Within PBE+D3(BJ), vanadium incorporated on the molybdenum sublattice (next to 2 S and 4 Se) in MoSSe in Cm (1/8 substitution) is found to have a lattice constant a of 25.23 Å, a lattice constant b of 3.218 Å, a lattice constant c of 5.569 Å, a mean distance from the doped site to its 6 nearest neighbours of 2.426 Å and a change in volume per atom of -0.836 %.
Within MACE-MPA-0 (machine-learned potential), the neutral Va(Ge) defect (site 4 of 4) in ordered Ge0.25Si0.75 in P3m1 (48-atom supercell, Si-rich conditions) is found to have a formation energy of 2.76 eV.
Within PBE, the (110) surface of TaNb3 in Fm-3m (9.3 Å film) is found to have a density of states within about 0.2 eV of the Fermi level of 1.238 states/eV per atom.
A 2D sheet of CdTeMoO6 in P-42_1m (thickness 1 layer) was studied in PBE+D3(BJ), where its calculated band gap equals 3.27 eV. As measured, bulk CdTeMoO6 (tetragonal, P-421m) has a band gap of 3.59 eV.
trigonal dititanium carbide in R-3m was studied in PW91 (remark: doubtful: it includes the strain energy of another functional's geometry), where its formation energy equals -0.69 eV/atom.
the wurtzite magnesium oxide(11-20) surface in P6_3mc (slab thickness = 9.9 Å) was studied in PBEsol, where its electron affinity equals 2.51 eV. Experimentally, MgO (Fm-3m) has an electron affinity of 0.85 eV.
the L12 Fe3Ni(111) surface (slab thickness = 6.0 Å) was studied in PBEsol, where its surface energy equals 2.56 J/m2.
the ordered Hg0.6Zn0.4Se0.2Te0.8(11-20) surface in R3m (slab thickness = 6.6 Å) was studied in LDA, where its calculated band gap equals 1.21 eV.
Within optB86b-vdW, a 2D sheet of ordered In0.5Ga0.5Se in P6_3mc (thickness of 2 layers) (remark: doubtful) is found to have an electron affinity of 4.53 eV.
The neutral Ti(Nb) defect in ordered TiTa0.5Nb0.5C2 in R3m (32-atom simulation cell, with respect to the elemental phases) was studied in r2SCAN, where its formation energy equals -0.87 eV.
Within PBE, a 2D sheet of BiSb3Se4Te2 is found to have an ionization energy of 5.63 eV.
A (11-20) thin film of MgSnAs2 (around 9 Å in thickness, indices relative to the ordered structure's axes, outermost As exchanged for Bi) was studied in HSE06, where its ionization energy equals 5.08 eV.
MoReS4 in Cm was studied in PBE+D3(BJ), where its lattice constant a equals 12.15 Å, its lattice constant b equals 3.119 Å, its lattice constant c equals 5.461 Å, its density equals 6.661 g/cm³, its mean distance to the nearest neighbour equals 2.386 Å and its β of the conventional cell equals 98.71 °.
Within r2SCAN, the SC16 gallium arsenide(001) surface (slab thickness = 7.1 Å) is found to have a calculated band gap of 1.57 eV. Experiment gives bulk GaAs (sphalerite, F-43m) a band gap of 1.42 eV (298 K).
Within r2SCAN, the Cl(Se) defect (site 1 of 2) in Zn3S2Se in P3m1 (1/8 substitution) is found to have a substitution energy of 1.60 eV.
the SrZrAl2Ge2(010) surface in Imm2 (slab thickness = 6.4 Å) was studied in PBE, where its mean distance to the nearest neighbour equals 2.661 Å, its distance between the film's outermost nuclei equals 4.976 Å and its shortest distance between two atoms equals 2.430 Å.